Within DFT (r2SCAN), Zn10Ni2La in Fmmm, #69 is found to have a Zn 3d PDOS per atom integrated over occupied states of 10 and a normalized first moment of the occupied Zn 3d projected density of states about E_F of -7.52 eV.

Within DFT (r2SCAN), GaIn2Pt2PdZr3 in Amm2, #38 is found to have a Zr 4d PDOS per atom integrated over occupied states of 2.9, a normalized first moment of the occupied Zr 4d projected density of states about E_F of -2.76 eV, a Pd 4d PDOS per atom integrated over occupied states of 9.2, a normalized first moment of the occupied Pd 4d projected density of states about E_F of -4.12 eV, a Pt 5d PDOS per atom integrated over occupied states of 8.8 and a normalized first moment of the occupied Pt 5d projected density of states about E_F of -4.22 eV.

Within r²SCAN+U, V4Cu3CaO12 in R-3, #148 is found to have a Cu 3d PDOS per atom integrated over occupied states of 9.3, a normalized first moment of the occupied Cu 3d projected density of states about E_F of -2.37 eV, a V 3d PDOS per atom integrated over occupied states of 2.9, a normalized first moment of the occupied V 3d projected density of states about E_F of -3.79 eV, an O 2p PDOS per atom integrated over occupied states of 5.0 and a normalized first moment of the occupied O 2p projected density of states about E_F of -4.23 eV.

AlPdY4 in F-43m, #216 was studied in DFT (r2SCAN), where its Y 4d PDOS per atom integrated over occupied states equals 2.0, its normalized first moment of the occupied Y 4d projected density of states about E_F equals -1.51 eV, its Pd 4d PDOS per atom integrated over occupied states equals 9.2, its normalized first moment of the occupied Pd 4d projected density of states about E_F equals -3.81 eV, its Al 3p PDOS per atom integrated over occupied states equals 2.4 and its normalized first moment of the occupied Al 3p projected density of states about E_F equals -2.14 eV.

Ag2Mg9La3 in Immm, #71 was studied in DFT (r2SCAN), where its La 5d PDOS per atom integrated over occupied states equals 2.9, its normalized first moment of the occupied La 5d projected density of states about E_F equals -1.29 eV, its La 4f PDOS per atom integrated over occupied states equals 0.1, its normalized first moment of the occupied La 4f projected density of states about E_F equals -0.82 eV, its Ag 4d PDOS per atom integrated over occupied states equals 9.8 and its normalized first moment of the occupied Ag 4d projected density of states about E_F equals -5.17 eV.

C18H13BrN2O in P-1 was studied in r²SCAN+rVV10, where its C 2p PDOS per atom integrated over occupied states equals 2.7, its occupied C 2p band center relative to the valence band maximum equals -5.39 eV, its H 1s PDOS per atom integrated over occupied states equals 0.7, its occupied H 1s band center relative to the valence band maximum equals -6.56 eV, its O 2p PDOS per atom integrated over occupied states equals 3.8 and its occupied O 2p band center relative to the valence band maximum equals -6.13 eV.

Within DFT (r2SCAN), Sr2Pd2Pt2P3 in I-4m2 is found to have a Pd 4d PDOS per atom integrated over occupied states of 9.3, a normalized first moment of the occupied Pd 4d projected density of states about E_F of -3.15 eV, a Pt 5d PDOS per atom integrated over occupied states of 9.1, a normalized first moment of the occupied Pt 5d projected density of states about E_F of -3.37 eV, a P 3p PDOS per atom integrated over occupied states of 3.9 and a normalized first moment of the occupied P 3p projected density of states about E_F of -3.98 eV.

Pd2BaF11 in I4/mcm, #140 was studied in DFT (r2SCAN), where its Ba 5p PDOS per atom integrated over occupied states equals 5.9, its normalized first moment of the occupied Ba 5p projected density of states about E_F equals -9.30 eV, its Pd 4d PDOS per atom integrated over occupied states equals 7.4, its normalized first moment of the occupied Pd 4d projected density of states about E_F equals -3.85 eV, its F 2p PDOS per atom integrated over occupied states equals 5.5 and its normalized first moment of the occupied F 2p projected density of states about E_F equals -2.42 eV.

Within DFT (r2SCAN), Zn3Au4 in R-3m, #166 is found to have an Au 5d PDOS per atom integrated over occupied states of 9.8, a normalized first moment of the occupied Au 5d projected density of states about E_F of -4.73 eV, a Zn 3d PDOS per atom integrated over occupied states of 10 and a normalized first moment of the occupied Zn 3d projected density of states about E_F of -7.76 eV.

CuMo6Te6 in C2 was studied in r²SCAN+rVV10, where its Cu 3d PDOS per atom integrated over occupied states equals 9.8, its normalized first moment of the occupied Cu 3d projected density of states about E_F equals -2.44 eV, its Mo 4d PDOS per atom integrated over occupied states equals 5.2, its normalized first moment of the occupied Mo 4d projected density of states about E_F equals -2.31 eV, its Te 5s PDOS per atom integrated over occupied states equals 1.8 and its normalized first moment of the occupied Te 5s projected density of states about E_F equals -11.17 eV.

PdVSi in Pnma, #62 was studied in DFT (r2SCAN), where its V 3d PDOS per atom integrated over occupied states equals 3.9, its normalized first moment of the occupied V 3d projected density of states about E_F equals -1.71 eV, its Pd 4d PDOS per atom integrated over occupied states equals 9.2, its normalized first moment of the occupied Pd 4d projected density of states about E_F equals -4.59 eV, its Si 3p PDOS per atom integrated over occupied states equals 3.1 and its normalized first moment of the occupied Si 3p projected density of states about E_F equals -4.01 eV.

Within DFT (r2SCAN), CuPdRhSb in F-43m, #216 is found to have a Sb 5s PDOS per atom integrated over occupied states of 1.5, a normalized first moment of the occupied Sb 5s projected density of states about E_F of -11.00 eV, a Sb 5p PDOS per atom integrated over occupied states of 3.3 and a normalized first moment of the occupied Sb 5p projected density of states about E_F of -5.02 eV.

Al2Ga2ScSr in P-3m1, #164 was studied in DFT (r2SCAN), where its Al 3p PDOS per atom integrated over occupied states equals 2.3 and its normalized first moment of the occupied Al 3p projected density of states about E_F equals -3.26 eV.

Within r²SCAN+rVV10, C3H10CdCl3N in Pnma, #62 is found to have a C 2p PDOS per atom integrated over occupied states of 3.1, an occupied C 2p band center relative to the valence band maximum of -4.23 eV, a Cl 3p PDOS per atom integrated over occupied states of 5.7 and an occupied Cl 3p band center relative to the valence band maximum of -0.92 eV.

Within DFT (r2SCAN), Ga2Co2La7 in Cmmm, #65 is found to have a Ga 4s PDOS per atom integrated over occupied states of 1.2, a normalized first moment of the occupied Ga 4s projected density of states about E_F of -5.97 eV, a Ga 4p PDOS per atom integrated over occupied states of 2.2 and a normalized first moment of the occupied Ga 4p projected density of states about E_F of -1.50 eV.

Within DFT (r2SCAN), Ni6TiGe in P4/mmm, #123 is found to have a Ge 4p PDOS per atom integrated over occupied states of 3.1 and a normalized first moment of the occupied Ge 4p projected density of states about E_F of -5.03 eV.

InKS2 in R-3m, #166 was studied in DFT (r2SCAN), where its K 3p PDOS per atom integrated over occupied states equals 6.0, its occupied K 3p band center relative to the valence band maximum equals -13.02 eV, its In 5s PDOS per atom integrated over occupied states equals 0.9, its occupied In 5s band center relative to the valence band maximum equals -5.19 eV, its In 5p PDOS per atom integrated over occupied states equals 1.5 and its S 3p PDOS per atom integrated over occupied states equals 4.9.

Within DFT (r2SCAN), Sc3Hf4TaN8 in R-3m is found to have a Sc 3d PDOS per atom integrated over occupied states of 1.6, a normalized first moment of the occupied Sc 3d projected density of states about E_F of -4.32 eV, a Hf 5d PDOS per atom integrated over occupied states of 2.3, a normalized first moment of the occupied Hf 5d projected density of states about E_F of -4.96 eV, a Ta 5d PDOS per atom integrated over occupied states of 3.3 and a normalized first moment of the occupied Ta 5d projected density of states about E_F of -4.18 eV.

InPt3O6 in Cmmm, #65 was studied in DFT (r2SCAN), where its O 2p PDOS per atom integrated over occupied states equals 4.8 and its normalized first moment of the occupied O 2p projected density of states about E_F equals -5.94 eV.

gamma-sodium borohydride was studied in DFT (r2SCAN), where its B 2p PDOS per atom integrated over occupied states equals 2.9, its occupied B 2p band center relative to the valence band maximum equals -1.02 eV, its H 1s PDOS per atom integrated over occupied states equals 1.0 and its occupied H 1s band center relative to the valence band maximum equals -2.27 eV.

Within DFT (r2SCAN), InZn4Ca2Ge3 in P-4m2, #115 is found to have a Zn 3d PDOS per atom integrated over occupied states of 10, a normalized first moment of the occupied Zn 3d projected density of states about E_F of -7.96 eV, an In 5s PDOS per atom integrated over occupied states of 1.4, a normalized first moment of the occupied In 5s projected density of states about E_F of -5.82 eV, an In 5p PDOS per atom integrated over occupied states of 2.8 and a normalized first moment of the occupied In 5p projected density of states about E_F of -3.53 eV.

Sn2PtPd2Rh in Pmc21, #26 was studied in DFT (r2SCAN), where its Rh 4d PDOS per atom integrated over occupied states equals 8.5, its normalized first moment of the occupied Rh 4d projected density of states about E_F equals -2.22 eV, its Pd 4d PDOS per atom integrated over occupied states equals 9.4, its normalized first moment of the occupied Pd 4d projected density of states about E_F equals -3.19 eV, its Pt 5d PDOS per atom integrated over occupied states equals 9.1 and its normalized first moment of the occupied Pt 5d projected density of states about E_F equals -3.58 eV.

Within DFT (r2SCAN), Y2RhPdGa4 in Amm2 is found to have a Ga 4s PDOS per atom integrated over occupied states of 1.1, a normalized first moment of the occupied Ga 4s projected density of states about E_F of -6.68 eV, a Ga 4p PDOS per atom integrated over occupied states of 2.2 and a normalized first moment of the occupied Ga 4p projected density of states about E_F of -2.83 eV.

Within DFT (r2SCAN), NbRu4Sn3 in I4/mmm is found to have a Nb 4d PDOS per atom integrated over occupied states of 4.0, a normalized first moment of the occupied Nb 4d projected density of states about E_F of -3.71 eV, a Ru 4d PDOS per atom integrated over occupied states of 7.6, a normalized first moment of the occupied Ru 4d projected density of states about E_F of -2.93 eV, a Sn 5s PDOS per atom integrated over occupied states of 1.2 and a normalized first moment of the occupied Sn 5s projected density of states about E_F of -9.23 eV.